{"formula": "FeIr3 intermetallic", "sg": "P4/mmm", "case": "Be_Ir center (site 1 of 2), substituted fraction x = 1/24", "xc": "PBEsol", "energy of substitution [eV]": -0.16}
{"formula": "BiSbAs2", "sg": "Pm", "case": "Si_As center (next to 2 Bi and 4 Sb), substituted fraction x = 1/16", "xc": "HSE06", "remark": "doubtful: it includes the strain energy of another functional's geometry", "energy of substitution [eV]": 0.82}
{"formula": "D019 Fe3Ge", "case": "Li_Ge center, substituted fraction x = 1/6", "xc": "PBEsol", "energy of substitution [eV]": 1.43}
{"formula": "Cd2B2O5", "sg": "P-1, no. 2", "case": "Zn substituting for B (site 1 of 2), substitution level 1/8", "xc": "r2SCAN", "energy of substitution [eV]": 5.49}
{"formula": "AgAl5 intermetallic", "sg": "P-3m1", "case": "Pb_Al center (site 1 of 3), substituted fraction x = 1/20", "xc": "MACE-MPA-0 (machine-learned potential)", "energy of substitution [eV]": 1.39}
{"formula": "tin sulfide (SnS2)", "sg": "I4_1/amd", "case": "Ir_Sn center, substituted fraction x = 1/8", "xc": "PBEsol", "remark": "doubtful", "energy of substitution [eV]": 0.05}
{"formula": "BaMgAu2Ga intermetallic", "sg": "I-4m2", "case": "Cd_Au center, substituted fraction x = 1/10", "xc": "PET-OMat-S (machine-learned potential)", "energy of substitution [eV]": 0.99}
{"formula": "zirconium tantalum cobalt silicide (ZrTaCoSi2)", "sg": "I-4m2", "case": "Zn_Co center, substituted fraction x = 1/5", "xc": "r2SCAN", "remark": "doubtful", "energy of substitution [eV]": 0.50}
{"formula": "CaNb2Ru3 intermetallic", "sg": "P4/mmm", "case": "Zr_Nb center, substituted fraction x = 1/8", "xc": "PBEsol", "energy of substitution [eV]": -0.67}
{"formula": "Cr3Al", "sg": "Pm-3n", "case": "Sn substituting for Al, 1 in 8", "xc": "mBEEF", "energy of substitution [eV]": 1.31}
{"formula": "lanthanum tantalum nitride (LaTa2N4)", "sg": "Cmcm", "case": "Lu_La center, substituted fraction x = 1/6", "xc": "BEEF-vdW", "remark": "doubtful: it includes the strain energy of another functional's geometry", "energy of substitution [eV]": -0.08}
{"formula": "aluminum boride (AlB2)", "sg": "P6/mmm", "case": "Mn_Al center, substituted fraction x = 1/24", "xc": "WC", "remark": "doubtful: it includes the strain energy of another functional's geometry", "energy of substitution [eV]": -0.54}
{"formula": "wolframite-type MgMoO4", "sg": "P2/c", "case": "Cr substituting for Mo, 1 in 4", "xc": "HSE06", "remark": "doubtful", "energy of substitution [eV]": 3.51}
{"formula": "Y2PdCuAl4 intermetallic", "sg": "Amm2", "case": "Au_Cu center, substituted fraction x = 1/4", "xc": "TM", "remark": "doubtful: it includes the strain energy of another functional's geometry", "energy of substitution [eV]": -0.81}
{"formula": "D019 Co3W", "case": "Ir_W center, substituted fraction x = 1/6", "xc": "LDA", "remark": "doubtful: it includes the strain energy of another functional's geometry", "energy of substitution [eV]": 1.16}
{"formula": "lead cadmium sulfide (Pb3CdS4)", "sg": "Imm2", "case": "Ag_Pb center (5-fold site), substituted fraction x = 1/9", "xc": "r2SCAN", "remark": "doubtful: it includes the strain energy of another functional's geometry", "energy of substitution [eV]": 1.56}
{"formula": "Ag7Al3 intermetallic", "sg": "Pm", "case": "Au_Ag center (site 3 of 7), substituted fraction x = 1/28", "xc": "r2SCAN", "energy of substitution [eV]": -0.34}
{"formula": "cubic Laves phase Pt2Yb", "case": "Cu_Pt center, substituted fraction x = 1/16", "xc": "HSE06", "remark": "doubtful: it includes the strain energy of another functional's geometry", "energy of substitution [eV]": 0.97}
{"formula": "La2Ag3GaAl4 intermetallic", "sg": "P-4m2", "case": "Ge_Ga center, substituted fraction x = 1/4", "xc": "PBEsol", "energy of substitution [eV]": -0.04}
{"formula": "InZrSeS", "sg": "R3m", "case": "W_Zr center, substituted fraction x = 1/7", "xc": "r2SCAN", "remark": "doubtful: it includes the strain energy of another functional's geometry", "energy of substitution [eV]": 3.55}
{"formula": "TiIr7 intermetallic", "sg": "Fm-3m", "case": "Au_Ir center (next to 10 Ir and 2 Ti), substituted fraction x = 1/28", "xc": "MS-B86bl", "remark": "doubtful: it includes the strain energy of another functional's geometry", "energy of substitution [eV]": 1.14}
{"formula": "lacroixite (AlNaPO4F)", "case": "As_P center, substituted fraction x = 1/4", "xc": "PET-OMat-S (machine-learned potential)", "energy of substitution [eV]": 3.94}
{"formula": "Rh5PtAl6", "sg": "C2/m", "case": "Cd substituting for Al (next to 6 Al, 2 Pt and 6 Rh), 1 in 18", "xc": "PET-OMAD-S (machine-learned potential)", "energy of substitution [eV]": 1.86}
{"formula": "In6GaAs7", "sg": "P1", "case": "Te substituting for As (site 3 of 4), 1 in 14", "xc": "MACE-MPA-0 (machine-learned potential)", "energy of substitution [eV]": 0.16}
{"formula": "beryllium cadmium selenide (BeCd3Se4)", "sg": "P-43m", "case": "Ga_Cd center, substituted fraction x = 1/12", "xc": "PBEsol", "energy of substitution [eV]": 1.00}
{"formula": "strontium lanthanum hafnium oxide (SrLa2HfO6)", "sg": "R3", "case": "S_O center (next to 1 Hf, 2 La and 1 Sr), substituted fraction x = 1/18", "xc": "HSE06", "remark": "doubtful", "energy of substitution [eV]": 2.98}
{"formula": "AlB2-type ZrB2", "case": "Br_B center, substituted fraction x = 1/16", "xc": "SCAN", "remark": "doubtful: it includes the strain energy of another functional's geometry", "energy of substitution [eV]": 8.57}
{"formula": "CuCdAlTe3", "sg": "Cm", "case": "Mn substituting for Cu, 1 in 6", "xc": "r2SCAN+rVV10", "remark": "doubtful: it includes the strain energy of another functional's geometry", "energy of substitution [eV]": 0.34}
{"formula": "Sc2Pd2Ag intermetallic", "sg": "P4/mbm", "case": "Fe_Pd center, substituted fraction x = 1/12", "xc": "PBEsol", "remark": "doubtful", "energy of substitution [eV]": 1.64}
{"formula": "cesium sodium carbide (CsNaC2)", "sg": "Pbcm", "case": "N_C center (5-fold site), substituted fraction x = 1/16", "xc": "vdW-DF-cx", "remark": "doubtful: it includes the strain energy of another functional's geometry", "energy of substitution [eV]": -0.81}
{"formula": "K2Pb2O3", "sg": "I213", "case": "Bi substituting for Pb, 1 in 8", "xc": "r2SCAN", "energy of substitution [eV]": 1.28}
{"formula": "Cu2Al3 intermetallic", "sg": "P-3m1", "case": "Sn_Cu center, substituted fraction x = 1/12", "xc": "PBEsol", "remark": "doubtful", "energy of substitution [eV]": 2.61}